Calculated properties

monoclinic Mg<sub>2</sub>PtAg<sub>2</sub>Pd (space group Pm) was studied in HISS (remark: doubtful: it includes the strain energy of another functional's geometry), where its energy of mixing from Mg2PtPd3 and Mg2PtAg3 in the Cmmm structure equals -23.39 meV/atom.
The Se<sub>S</sub> defect in cubic BeCd<sub>3</sub>S<sub>4</sub> (space group P-43m) (1 in 16) was studied in DD-RSH-CAM, where its calculated widest gap near the Fermi level equals 3.088 eV and its calculated gap between filled and empty levels equals 3.088 eV.